Q: What does PW6B95-D3(BJ)//ωB97X-D3(BJ) give for gaseous CuOI (remark: the singlet is spin-contaminated, so the true gap may be twice this)?
A: The relative energy of the singlet (triplet taken as zero) is 35.6 kJ mol⁻¹.

Task: estimate the PBE0-D3(BJ)//ωB97X-D3(BJ) result for gaseous Re(SiClF2)Cl4 (remark: the singlet is spin-contaminated, so the true gap may be twice this; strong spin-orbit coupling is left out).
Answer: relative energy of the singlet (triplet taken as zero) 26.7 kJ mol⁻¹

Q: What does PBE0-D3(BJ)//ωB97X-D3(BJ) give for gaseous Ni(N(CH3)2)(acac) (acac: acetylacetonate) (remark: the singlet is spin-contaminated, so the true gap may be twice this)?
A: The relative energy of the singlet (triplet taken as zero) is 32.7 kJ mol⁻¹.

Task: estimate the PW6B95-D3(BJ)//ωB97X-D3(BJ) result for gaseous Ni(CH3)2 (remark: a ground state's spin is unsure).
Answer: relative energy of the singlet (triplet taken as zero) -1.5 kJ mol⁻¹

Q: What does r2SCAN-D4//ωB97X-D3(BJ) give for gaseous W(GeH3O)(OH)Cl2 (remark: strong spin-orbit coupling is left out)?
A: The relative energy of the singlet (triplet taken as zero) is 18.5 kJ mol⁻¹.